Computed values

[ωB97M-V//r²SCAN+rVV10] beta-ZrF4 (-111), reaction Zr(hfac)2* + 2 F* → Zr vacancy + ZrF2(hfac)2(g) at a top Zr atom (originally bonded to 6 F), 1.80 nm² cell (remark: not checked against measurements): energy required for desorption of the etch product = 2.31 eV